DFT results

Crystal & Symmetry & System & Theory & Remark & γ$_{surf}$ [J/m2] \\
\hline
NaK$_{4}$Cl$_{5}$ & Immm, No. 71 & (010)-oriented surface, 9.2 Å thick film & DFT (PBEsol) & - & 0.1 \\
Ti$_{2}$CaSrO$_{6}$ & I$\bar{4}$2m, No. 121 & (100)-oriented surface, 8.2 Å thick film & DFT (r2SCAN) & - & 1.2 \\
CuPt-ordered Ga$_{2}$PAs & - & (11$\bar{2}$0)-oriented surface, 5.9 Å thick film & WC & - & 0.8 \\
RuAsP & Pmn2$_{1}$, No. 31 & (100)-oriented surface, 5.8 Å thick film & MACE-MPA-0 (machine-learned potential) & - & 1.4 \\
GeS & R3m, No. 160 & (11$\bar{2}$0)-oriented surface, 7.5 Å thick film & RPBE & doubtful: it includes the strain energy of another functional's geometry & -0.1 \\
half-Heusler FeTaSb & - & (110)-oriented surface, 14.7 Å thick film & WC & doubtful: it includes the strain energy of another functional's geometry & 2.4 \\
NbTiO$_{4}$ & Cmmm, No. 65 & (010)-oriented surface, 10.0 Å thick film & DFT-LDA & - & 0.8 \\
GaIn$_{2}$Te$_{2}$Se & P3m1, No. 156 & (11$\bar{2}$0)-oriented surface, 8.4 Å thick film & DFT (PBEsol) & - & 0.3 \\